At the DFT (r2SCAN) level, a sheet of Pt2SSe3 (remark: doubtful) shows an ionisation energy of 5.95 eV.
At the DFT (PBEsol) level, GeNi₂Si in Pmc2₁ shows a mean atomic volume of 12.5 A^3/atom.